- reaction Ru(EtCp)(dmpd)* + H* → Ru(dmpd)* + EtCpH* on Ru(0001) precovered with 10.1 H per nm², 1.59 nm² cell, EtCpH: 1-ethylcyclopentadiene, dmpd: 2,4-dimethylpentadienyl: r2SCAN+rVV10//rev-vdW-DF2 (remark: the same calculation in rev-vdW-DF2 missed its lab check on clean surfaces' barriers; the search may have missed a lower arrangement of the layer; the clean surface's value is doubtful; only an estimate, as no saddle converged; the clean surface's cell may differ in width; it binds differently on the clean surface) transition-state destabilization relative to the clean surface, both energies referenced to the gas (positive = less stable) 1.13 eV
- (001)-oriented anatase TiO₂ after surface hydroxylation (4.7 × 10¹⁴ terminal OH groups/cm²), O atom (in C9H21O3Ti; bonded to C and Ti; accepting an H bond from O; one of 3 alike) of the adsorbed product of the step O-H* + Ti(OiPr)4 → O-Ti(OiPr)3* + iPrOH, 0.78 nm⁻² coverage: r2SCAN ΔSCF on r2SCAN+rVV10 geometries (remark: not checked against measurements; the real surface's full reconstruction is left out; the product may have lower forms) core-level O 1s binding-energy shift (relative to O bonded to C and Ti in gaseous Ti(OiPr)4) -0.31 eV, initial-state part of the O 1s shift (relative to O bonded to C and Ti in gaseous Ti(OiPr)4) 0.72 eV, final-state (screening) part of the O 1s shift (relative to O bonded to C and Ti in gaseous Ti(OiPr)4) -1.03 eV
- the reaction SiClF* → SiCl* + F* on Si-terminated TaSi2(10-12): optB88-vdW//rev-vdW-DF2 (remark: not checked against measurements) ΔE_rxn (species adsorbed separately) -0.21 eV
- amorphous SiO₂ with 4.1 Si-CH₃ groups/nm², reaction C-H* + RuO4 → C-(RuO4·H)*, 1.45 nm² supercell: ωB97M-V//r2SCAN+rVV10 (remark: r2SCAN+rVV10 missed its lab check on barriers; may include the release of crowding strain; one patch of a glass that a learned potential made; the slab may have a lower form) ΔE‡ relative to the separated reactants 0.82 eV
- HfZrO4 (space group Pc), vacancy of Hf next to a vacancy of O, an ordered alloy, in its lowest form at each charge: r²SCAN (remark: not checked against measurements) V_rel (q = -2, E_F = VBM) 5.9 Å3, relaxation volume for q = -2, E_F at the CBM 1.7 Å3, dE_f/dε_∥ ((001) biaxial strain, tension positive, charge state -2, E_F = E_VBM) -1 meV/%, dE^f/dε under [100] uniaxial tension, charge state -2, E_F = E_V 25 meV/%
- rhodium (space group Fm-3m, cubic), substitutional Ru on the Rh site at the 1/2⟨110⟩ 60° dislocation, slip vector 1/2⟨110⟩ on (111), line sense along ⟨110⟩, one defect per 8.0 Å of dislocation length: GGA-PBEsol Ru nearest-neighbour distance at the dislocation core 2.58 Å, Löwdin charge on Ru at the dislocation core 0.18 e, distance of the lowest-energy site from the dislocation core centre 5.4 Å, excess Voronoi volume of its most stable site in the clean dislocation core -3.2 %
- non-crystalline In–Ga–Zn oxide with [In]:[Ga]:[Zn] = 2:1:2, Zn atom (bonded to 4 O; 3.87 Å from the defect) at interstitial H (charge +1; as a hydroxyl; nearest metals In at 2.5 Å, Ga at 2.7 Å, In at 2.7 Å, In at 2.9 Å and Ga at 2.9 Å): r²SCAN (remark: not checked against measurements; a learned potential made the glass; without the cell's charged background, about 0.2 eV higher per unit of positive charge; with the core hole its sign may differ) ΔE_B(Zn 1s, initial state) with respect to the pristine-film Zn average 0.04 eV, Zn 1s binding energy shift in the initial-state approximation, relative to the same atom without the defect 0.18 eV
- gaseous AlH(NEtMe2), name: (ethyldimethylamine)hydridoaluminium: ωB97X-D3(BJ) net Hirshfeld charge on the Al atom -0.04 e, q_Hirshfeld(terminal H on central Al) -0.23 e, Hirshfeld charge on the ethyldimethylamine ligand 0.26 e
- titanium monosilicide (011) surface (space group Pnma, orthorhombic), outer planes as cut: Si2/Ti2/Ti2/Si2 at depths of 0.0/0.8/1.5/2.3 Å, axes: 6.5 × 3.6 × 5.0 Å: r2SCAN+rVV10//rev-vdW-DF2 (remark: not checked against measurements) specific surface energy 2.40 J m⁻²
- gallium nitride, interstitial Ge atom (Geᵢ), at the global minimum of its migration energy profile: HSE (remark: a rival form or path lies close; not checked against measurements) lowest diagonal component of the elastic dipole tensor in its principal axes, for charge state +2 and a Fermi level at the valence band edge (positive if it swells the crystal) 17.1 eV, middle of the three eigenvalues of the elastic dipole P, charge state q = +2, Fermi level pinned at the VBM, P > 0 for expansion 23.6 eV, largest principal elastic dipole component, q = +2, Fermi level referenced to and set at the VBM (positive sign for lattice dilation) 35.7 eV
- undercoordinated Si atom (two bonds to O, one to Si, one dangling) near the boundary between SiO₂ and the (110) surface of Si₀.₇₅Ge₀.₂₅ strained to a Si substrate, 1.4 Å into the amorphous SiO2 from interface 1, total charge 0, reaction: Si• + H2O → Si-OH + H: r²SCAN (remark: one path at one site in one model; the released atom ends up bonded, not free; an end point may not be fully relaxed; not checked against measurements) final-state energy relative to the isolated neutral dangling bond and gas-phase H₂O -0.97 eV
- H interstitial near the interfaces of a ZrO₂/SiO₂/Si(001) gate stack, 1.0 Å into the Si from interface 1, the upper (001) face of Si against SiO2, bonded to 2 Si at charge +1, bonded to 1 Zr at charge -1, Fermi level at the VBM of Si, against H2 molecules: HSE (remark: one site in one model; a lower state of another sort isn't counted; not checked against measurements) defect formation energy E_f for q = 0 1.61 eV
- pristine Mo(110), ordered monolayer of the carboxylic acid C13H26O2 (R-COOH → RCOO* + ½ H2, R = dodecyl), 4.09 molecules per square nanometre, with 2 in the computational cell: rev-vdW-DF2 (remark: not checked against measurements; a carboxylate has bent over, and binds through its carbon too) energy of reaction per attached molecule starting from the unfunctionalised substrate and the gas (negative if downhill) -3.25 eV, reaction energy per unit area relative to the uncoated surface and gas-phase molecules (negative = favorable) -13.3 eV/nm²
- loss of one H atom from adsorbed Ti(NH₂)Cl₂ to the N/Ti-terminated TiN(100) surface, leaving Ti(NH)Cl₂* and H*: rev-vdW-DF2 d(N–H) at the transition state for the bond being cleaved 1.40 Å, magnitude of the imaginary frequency at the transition state in the rigid-slab approximation 1245 1/cm, Q_ads^TS (Bader, net) -0.22 e, ZPE(TS) − ZPE(reactant state) -0.16 eV
- N(CH₃)₃ on the mixed aluminum/rhodium-terminated RhAl (110) surface: RPBE//rev-vdW-DF2 (remark: the same calculation in rev-vdW-DF2 missed its lab check) ΔE_ads (negative for stable adsorption) -0.12 eV, formation energy (gas-phase references: CH₄, NH₃, H₂) 3.05 eV
- amorphous InGaO_x (In/Ga = 2/1), O atom (bonded to 2 In and 1 Ga at 1.86 to 2.12 Å) (the lower in coupling of 2 such), sample 2, generated by quenching, no defect introduced: LAK on r2SCAN geometries (remark: such values missed their lab check; a learned potential made the glass) ¹⁷O NMR quadrupolar coupling parameter C_Q 2.80 MHz
- wurtzite Al₀.₇₅Sc₀.₂₅N containing 16.7 at.% lanthanum relative to total cations, (0001) thin film, in-plane biaxial strain +3%, one Al₂₈Sc₁₂La₈N₄₈ quasirandom supercell, homogeneous ferroelectric switching along the path through the planar h-BN-like configuration: GGA-PBEsol (remark: not checked against measurements) activation barrier for ferroelectric switching 147.3 meV per formula unit, relative energy of the reversed state (initial state = 0, dopants not redistributed) 2.0 meV per formula unit, spontaneous polarization P_s (half the switched charge along c) 84.3 μC/cm²
- FeSi-type RuSi (space group P213), interstitial Ta, in the growth that favours it most, with chemical potentials relative to the elements of -0.8 eV for Ta: r2SCAN with HSE06 band edges (remark: an unsure finite-size correction; a lower state may be missing; the defect may not keep this charge in a larger cell; not checked against measurements) E_f(q = -1, E_F = E_VBM) 7.45 eV
- single O₂ molecule in an interstitial position in low-density (5.24 g/cm³) amorphous InGaZnO₄, void-adjacent site where it sits as triplet O₂ in charge state 0, neither O bonded to a metal, E_F at the CBM, relative to O₂ gas: HSE (remark: a learned potential made the glass; not checked against measurements, and a related check on crystals missed; without dispersion; one site in one model; includes a lasting rearrangement of the glass) E^f (q = -1) -0.32 eV, E^f (q = -2) -0.34 eV
- amorphous InGaO_x (In/Ga = 3/1), In atom (bonded to 6 O; 2.64 Å from the defect) at interstitial H (charge -1; as a hydroxyl; nearest metals In at 2.6 Å, In at 2.6 Å, In at 3.2 Å, Ga at 3.2 Å and In at 3.3 Å): LAK on r2SCAN geometries (remark: such values missed their lab check, which had only other elements; a learned potential made the glass; it may ionize in a larger cell; metals trap two of the electrons, and in HSE06 such forms are almost never as stable as charge +1) C_Q(¹¹⁵In) 133 MHz
- silicon, substitutional Co dopant (Co_Si), charge 0, spin 1/2, about C3v symmetry, nucleus: Si with 1 Co at 2.33 Å and 3 Si at 2.34 to 2.38 Å, 2.33 Å from the atom with the most spin, mean of 3 alike: HSE (remark: not fully relaxed; may be spin-contaminated) Voronoi spin population of the atom -0.165 electrons, local s-channel spin population (PAW-sphere projection) -0.013 electrons, p-orbital spin population in the atom's PAW sphere -0.082 electrons, d-orbital spin population in the atom's PAW sphere 0.001 electrons
- ligand-exchange pathway from MoBr₄ + AlCl₃ to MoBr₃Cl + AlBrCl₂ in the gas phase: ωB97X-D3(BJ) r_Mo–Cl (new bond in product 1) 2.22 Å, MBO(Mo–Cl) for the new bond in the first product 1.13, partial atomic charge (Hirshfeld) on Mo in product 1 0.52 e, d(Al–Br) of the new bond in the second product 2.22 Å, Mayer bond order (MBO) of the newly formed Al–Br bond in the second product 1.27, net charge on Al in the second product from Hirshfeld population analysis 0.51 e
- gaseous HfCp(NH2)2, name: diamido(cyclopentadienyl)hafnium: PBE0-D3(BJ)//ωB97X-D3(BJ) (remark: not checked against measurements) IP_vert 5.81 eV, adiabatic ionisation energy 5.52 eV
- monoclinic HfO2 (space group P21/c), Ti on Hf's site, charge -1, spin 1/2, about C1 symmetry, nucleus: O with 1 Ti at 2.03 Å and 2 Hf at 2.03 to 2.09 Å, 2.03 Å from the atom with the most spin: HSE smallest-magnitude principal value of the ¹⁷O hyperfine tensor 0.67 MHz, intermediate-magnitude principal value of the ¹⁷O hyperfine tensor 5.59 MHz, largest-magnitude principal value of the ¹⁷O hyperfine tensor 7.25 MHz, core correction A_1c to the ¹⁷O Fermi-contact hyperfine coupling -0.06 MHz